[AM05] Cd3HfRh8 [#156]: volume = 15.7 Å^3/atom
[GGA-PBEsol] ordered Cd0.2Hg0.4Zn0.4Se [#160]: volume = 26.0 Å^3/atom
[r2SCAN+rVV10] H4NiO2I2 [#53], at 2.5 GPa: volume = 14.2 Å^3/atom
[HSE06] RuAl2 [#139], +0.5% uniaxial strain along [001]: volume = 13.6 Å^3/atom